Within r2SCAN, a neutral In monovacancy (V_In) in hexagonal In₂PdHf₆ [P6̄2m, hexagonal] (27-site supercell) is found to have an average outward relaxation of the first-neighbor shell around the defect of -0.137 Å and a maximum change in position of a host atom of 0.422 Å.
Within r2SCAN, a neutral In monovacancy (V_In) (site 1 of 4) in monoclinic Ga₂In₄P₅As [Pm, monoclinic] (24-site supercell) is found to have an average outward relaxation of the first-neighbor shell around the defect of -0.247 Å and a maximum change in position of a host atom of 0.358 Å.
Within r2SCAN, a neutral Pd monovacancy (V_Pd) in orthorhombic PdCs₂Te₂ [Pbam, orthorhombic] (30-site supercell) is found to have an average outward relaxation of the first-neighbor shell around the defect of -0.043 Å and a maximum change in position of a host atom of 0.385 Å.
Within r2SCAN, a neutral N monovacancy (v_N) (next to 3 Ti, 1 V and 2 Zr) in orthorhombic VTi₂ZrN₄ [F222, orthorhombic] (32-site supercell) is found to have an average outward relaxation of the first-neighbor shell around the defect of 0.044 Å and a maximum change in position of a host atom of 0.123 Å.
Neutral antisite Ni on the Zr sublattice (Ni_Zr) in cubic ordered Hf₀.₅Zr₀.₅Ni₂ [F4̄3m, cubic] (24-site supercell) was studied in r2SCAN, where its average outward relaxation of the first-neighbor shell around the defect equals -0.055 Å and its maximum change in position of a host atom equals 0.349 Å.
Within r2SCAN, neutral antisite In on the Pt sublattice (In_Pt) in monoclinic In₃Pt₂Y₂ [C2/m, monoclinic] (28-site supercell) is found to have an average outward relaxation of the first-neighbor shell around the defect of 0.087 Å and a maximum change in position of a host atom of 0.175 Å.
Within PBEsol, a neutral Se monovacancy (V_Se) (next to 3 Ga and 3 In) in monoclinic ordered In₀.₈Ga₀.₂Te₀.₆Se₀.₄ [Cm, monoclinic] (30-site supercell) is found to have an average outward relaxation of the first-neighbor shell around the defect of -0.314 Å and a maximum change in position of a host atom of 0.647 Å.
A neutral Nb vacancy (site 2 of 6) in Nb3Te5 [P1] (32-atom cell) was studied in r2SCAN, where its average outward relaxation of the first-neighbor shell around the defect equals -0.079 Å and its maximum change in position of a host atom equals 0.202 Å.